an extra Ru atom in amorphous CaMgSi2O6, charge +1, Fermi level at mid-gap, mean over cells' lowest sites by PBEsol on r2SCAN geometries (remark: not checked against measurements; a learned potential made the glass) => E_sol vs. bulk Ru 4.33 eV, solution energy relative to an isolated Ru atom -3.44 eV
single interstitial Ta atom in a-Ni50Ta50, optimized from starting points in the largest free-volume pockets, avg. over sites by r2SCAN (remark: not checked against measurements; a learned potential made the glass) => E_sol vs. bulk Ta 1.22 eV
hexagonal Ti2AlC (P6_3/mmc), Ar at an interstitial site, favoured position for Ar, neighbours 2 Ti and 3 Al, strong Al relaxation off the ideal lattice, isolated Ar atom as reference by RPBE on rescaled r2SCAN geometries (remark: not checked against measurements) => E_sol (no ZPE) 6.10 eV, zero-point-corrected dissolution energy (zero-point term from r²SCAN) 6.15 eV
single interstitial Ti atom in a-HfO2, q = +3, EF = Eg/2 above the VBM, average of the lowest-energy sites of all cells by HSE06 on r2SCAN geometries (remark: not checked against measurements; a learned potential made the glass; the glass settled further in some cells) => solution energy relative to an isolated Ti atom -7.58 eV
cubic ZrN (Fm-3m), Pd-for-Zr substitution, rich limits from the elemental reference phases or the onset of spontaneous vacancy formation, neglecting secondary compound phases by r2SCAN (remark: not checked against measurements) => heat of solution of bulk palladium at the Zr-rich limit 3.86 eV, heat of solution of bulk palladium at the N-rich limit 1.64 eV
TaB2 (P6/mmm), Pt on B's site by RPBE on r2SCAN geometries (remark: not checked against measurements) => solution energy of Pt relative to bulk Pt and bulk B 1.73 eV
cubic Al3Sc (Pm-3m), bromine trapped by the scandium vacancy, Br coordinated by 12 Al, vacancy formation energy included, Br referenced to Br2 gas and removed Sc to elemental Sc by PBEsol on rescaled r2SCAN geometries (remark: not checked against measurements) => E_sol (no ZPE) 3.62 eV, zero-point-corrected dissolution energy (zero-point term from r²SCAN) 3.63 eV
single interstitial Ni atom in a-Hf2Si2O5N2, defect charge 0, energetically preferred site of each cell, arithmetic mean over cells by PBEsol on r2SCAN geometries (remark: not checked against measurements; a learned potential made the glass) => E_sol vs. bulk Ni 0.97 eV, solution energy relative to an isolated Ni atom -4.49 eV
cubic Ni3Si (Pm-3m), Sc-for-Si substitution, rich limits from the elemental reference phases or the onset of spontaneous vacancy formation, neglecting secondary compound phases by PBEsol on r2SCAN geometries (remark: not checked against measurements) => heat of solution of bulk scandium at the Ni-rich limit -1.29 eV, heat of solution of bulk scandium at the Si-rich limit 0.83 eV
single interstitial Ni atom in a-GeO2, q = +3, EF = Eg/2 above the VBM, average of the lowest-energy sites of all cells by PBEsol on r2SCAN geometries (remark: not checked against measurements; a learned potential made the glass; charge or spin leaves the guest in some cells; an electronic state is unsure) => E_sol vs. bulk Ni 3.74 eV, solution energy relative to an isolated Ni atom -1.72 eV
cubic Al (Fm-3m), one argon atom captured by a single vacancy, Ar adjacent to 12 Al, incl. vacancy formation, μ_Ar from Ar(g) by r2SCAN (remark: not checked against measurements) => E_sol (no ZPE) 5.42 eV, solution energy E_sol including zero-point energy 5.45 eV
cubic ScAl (Pm-3m), Fe-for-Sc substitution by PBEsol on r2SCAN geometries (remark: not checked against measurements; may not be converged with the cell's size) => solution energy of Fe relative to bulk Fe and bulk Sc 1.37 eV
cubic NbC (Fm-3m), Pt-for-Nb substitution by RPBE on r2SCAN geometries (remark: not checked against measurements; the ideal crystal is unstable in this method) => solution energy of Pt relative to bulk Pt and bulk Nb 4.88 eV
cubic PtAl2 (Fm-3m), Rh-for-Al substitution, rich limits from the elemental reference phases or the onset of spontaneous vacancy formation, neglecting secondary compound phases by RPBE on r2SCAN geometries (remark: not checked against measurements) => heat of solution of bulk rhodium at the Pt-rich limit -0.13 eV, heat of solution of bulk rhodium at the Al-rich limit 1.19 eV
glassy Na2Si2O5, one H2O molecule, lowest-energy site in one cell, centered 2.34 Å from the nearest atom of the pristine glass, shortest contact H–O 1.58 Å by r2SCAN+rVV10 (remark: not checked against measurements; a learned potential made the glass; for the intact gas, which may also react with the glass) => insertion energy (from the gas phase, negative when bound) -1.32 eV, ZPE term in the dissolution energy 0.12 eV
cubic OsAl (Pm-3m), Si-for-Os substitution, rich limits from the elemental reference phases or the onset of spontaneous vacancy formation, neglecting secondary compound phases by r2SCAN (remark: not checked against measurements) => heat of solution of bulk silicon at the Os-rich limit 0.72 eV, heat of solution of bulk silicon at the Al-rich limit -0.17 eV
orthorhombic IrSi (Pnma), Zn-for-Si substitution by PBEsol on r2SCAN geometries (remark: not checked against measurements) => solution energy of Zn relative to bulk Zn and bulk Si 1.71 eV
Mo3Si (Pm-3n), Co on Mo's site by r2SCAN (remark: not checked against measurements) => solution energy of Co relative to bulk Co and bulk Mo 1.29 eV
hexagonal NbB2 (P6/mmm), vanadium at an interstitial site by r2SCAN (remark: not checked against measurements; the ideal crystal is unstable in this method; it pushes an atom of B off its site) => V defect formation energy (reference: elemental bulk V) 7.96 eV
HfC (Fm-3m), Ti on Hf's site by r2SCAN (remark: not checked against measurements) => solution energy of Ti relative to bulk Ti and bulk Hf 0.59 eV
orthorhombic RhSi (Pnma), Fe-for-Rh substitution by r2SCAN (remark: not checked against measurements) => solution energy of Fe relative to bulk Fe and bulk Rh 1.42 eV
cubic RuAl (Pm-3m), Sb-for-Al substitution by r2SCAN (remark: not checked against measurements) => solution energy of Sb relative to bulk Sb and bulk Al 1.02 eV
Re (P63/mmc), Zn on Re's site by r2SCAN (remark: not checked against measurements) => Zn defect formation energy (reference: elemental bulk Zn) 0.66 eV
hexagonal ZrB2 (P6/mmm), Cd at an interstitial site by optB86b-vdW on r2SCAN geometries (remark: not checked against measurements; may not be converged with the cell's size; it pushes an atom of B off its site) => Cd defect formation energy (reference: elemental bulk Cd) 10.65 eV
orthorhombic TiSi (Pnma), Pd-for-Si substitution, rich limits from the elemental reference phases or the onset of spontaneous vacancy formation, neglecting secondary compound phases by RPBE on r2SCAN geometries (remark: not checked against measurements) => heat of solution of bulk palladium at the Ti-rich limit -0.44 eV, heat of solution of bulk palladium at the Si-rich limit 1.04 eV
orthorhombic Ni2Si (Pnma), Cd-for-Ni substitution, most stable of the symmetry-inequivalent sites, chemical-potential limits from the pure elements or the onset of spontaneous vacancies, other compounds neglected by optB86b-vdW on r2SCAN geometries (remark: not checked against measurements) => heat of solution of bulk cadmium at the Ni-rich limit 2.57 eV, heat of solution of bulk cadmium at the Si-rich limit 1.76 eV
tetragonal Nb4N3 (I4/mmm), Cl at an interstitial site, most stable position, Cl coordination: 6 Nb + 12 N, Cl precursor: HCl, by-product: H2 by RPBE on rescaled r2SCAN geometries (remark: not checked against measurements) => E_sol (no ZPE) 4.00 eV, zero-point-corrected dissolution energy (zero-point term from r²SCAN) 4.00 eV
an extra Ge atom in amorphous Zr2Al2O7, charge +4, Fermi level at mid-gap, mean over cells' lowest sites by r2SCAN+rVV10 on r2SCAN geometries (remark: not checked against measurements; a learned potential made the glass) => E_sol vs. bulk Ge 1.21 eV, solution energy relative to an isolated Ge atom -2.85 eV
tetragonal Ti2CN (I4_1/amd), Cd-for-C substitution, ordered alloy by optB86b-vdW on r2SCAN geometries (remark: not checked against measurements) => solution energy of Cd relative to bulk Cd and diamond 7.32 eV
single interstitial Sb atom in a-WSi2, optimized from starting points in the largest free-volume pockets, avg. over sites by r2SCAN (remark: not checked against measurements; a learned potential made the glass) => E_sol vs. bulk Sb 1.69 eV
cubic Ni3Al (Pm-3m), I at an interstitial site, I at its most stable position, relative to I2 gas by RPBE on rescaled r2SCAN geometries (remark: not checked against measurements; run without spin, though r2SCAN would give the crystal moments; the lowest interstitial has a host atom off its site, which may take a high barrier to reach; in the undisturbed crystal it would dissolve less, bind to vacancies much more strongly and perhaps move faster; the small cell strains the interstitial, raising its energy) => E_sol (no ZPE) 6.07 eV, zero-point-corrected dissolution energy (zero-point term from r²SCAN) 6.10 eV
tetragonal MoSi2 (I4/mmm), Ga-for-Si substitution by optB86b-vdW on r2SCAN geometries (remark: not checked against measurements; may not be converged with the cell's size) => solution energy of Ga relative to bulk Ga and bulk Si 0.48 eV